## wurtzite AlN in P63mc, vacancy of N, charge 0, spin 1/2, about Cs symmetry, nucleus: N with 4 Al at 1.88 to 1.90 Å, 4.82 Å from the atom with the most spin, mean of 2 alike
HSE06 results
net p spin on the atom (in its PAW sphere): 0.018 electrons

## alpha-quartz silicon dioxide in No. 154, Ir substituting for Si (Ir_Si), charge 0, spin 3/2, about C1 symmetry, nucleus: O with 2 Si at 1.61 Å, 3.57 Å from the atom with the most spin
HSE06 results
net p spin on the atom (in its PAW sphere): 0.004 electrons